Calculated properties

* monoclinic InGa₂Al₃N₆ (space group Cm): PBE calculated widest band gap in the vicinity of the Fermi level 1.963 eV, calculated energy gap between occupied and unoccupied states 1.963 eV